PBE predicts that ScLuAl2O6 [P4/mmm, tetragonal] has an electron effective mass m* of 0.70 mₑ.
LDA+U predicts that TaSbO5 [I4mm, tetragonal] has an electron effective mass m* of 0.89 mₑ.
optB88-vdW predicts that Li5TaO5 [C2/m, monoclinic] (under uniaxial strain of +1.6% in the [100] direction) (remark: doubtful) has an electron effective mass m* of 1.00 mₑ.
revPBE predicts that ZrMoO5 [Pm] (+1% biaxial strain in the (010) plane, other dimensions held) (remark: doubtful: the k-points may have missed a band edge, or a crossing of bands) has an electron effective mass m* of 0.79 mₑ.